DFT results

Task: estimate the PBE result for the monoclinic InGaO3 (100) surface (C2/m) (12.7 Å slab) (remark: doubtful: it includes the strain energy of another functional's geometry).
Answer: surface energy 0.45 J/m2

Task: estimate the PBEsol result for the (11-20) surface of RuCoSi2Sb2 (R3m) (8.3 Å film).
Answer: surface energy 0.85 J/m2

Q: What does r2SCAN give for the (111) surface of Zr (Fm-3m) (7.7 Å film)?
A: The surface energy is 1.65 J/m2.
In the lab, Zr (α (hcp), P63/mmc) shows a mean surface energy of 1.9 J/m².

Q: What does PBEsol+D3(BJ) give for the orthorhombic ordered InP0.6Sb0.4 (100) surface (Imm2) (8.6 Å slab) (remark: doubtful: it includes the strain energy of another functional's geometry)?
A: The surface energy is 0.79 J/m2.

Q: What does MACE-MPA-0 (machine-learned potential) give for the body-centered cubic molybdenum (110) surface (20.1 Å slab)?
A: The surface energy is 2.76 J/m2.
Experiment gives Mo (Im-3m) a mean surface energy of 2.6 J/m².

Task: estimate the MACE-MPA-0 (machine-learned potential) result for the monoclinic zirconium dioxide (001) surface (P21/c) (10.6 Å slab).
Answer: surface energy 1.10 J/m2
In experiments on ZrO2 (monoclinic, P21/c), the mean surface energy is 2.9 J/m² (surface enthalpy, hydrated surface, averaged over facets, calorimetry on nanoparticles).

Q: What does PBEsol give for the hexagonal vanadium disilicide (0001) surface (12.6 Å slab)?
A: The surface energy is 2.39 J/m2.

Task: estimate the PBE result for the (0001) surface of InCu3O2 (R-3m) (13.1 Å film).
Answer: surface energy 0.06 J/m2

Q: What does RPBE+D3 give for the orthorhombic ordered GaP0.2As0.4Sb0.4 (100) surface (Imm2) (8.3 Å slab) (remark: doubtful: it includes the strain energy of another functional's geometry)?
A: The surface energy is 0.65 J/m2.

Q: What does PET-OMAD-S (machine-learned potential) give for the orthorhombic lead calcium hydride PbCaH4 (100) surface (Pmn21) (9.0 Å slab)?
A: The surface energy is 0.32 J/m2.

Q: What does PET-MAD-S 1.6+D3(BJ) (machine-learned potential) give for the rhombohedral In2SbBi (11-20) surface (R3m) (9.5 Å slab)?
A: The surface energy is 0.50 J/m2.

Q: What does LDA give for the orthorhombic Ti-Nb-Mo compound TiNbMo2 (010) surface (Imm2) (8.8 Å slab)?
A: The surface energy is 2.88 J/m2.

Task: estimate the PET-OMat-S (machine-learned potential) result for the orthorhombic titanium vanadium silicide TiVSi4 (110) surface (F222) (8.1 Å slab).
Answer: surface energy 2.33 J/m2

Q: What does PET-OMat-S (machine-learned potential) give for the orthorhombic cobalt nickel boride CoNiB2 (010) surface (Pmc21) (7.8 Å slab)?
A: The surface energy is 2.15 J/m2.

Q: What does r2SCAN give for the cubic Be-Ni compound BeNi (110) surface (Pm-3m) (9.1 Å slab)?
A: The surface energy is 2.54 J/m2.

Task: estimate the PBE result for the trigonal indium aluminum arsenide InAl2As3 (11-20) surface (P3m1) (6.2 Å slab) (remark: doubtful: it includes the strain energy of another functional's geometry).
Answer: surface energy 0.62 J/m2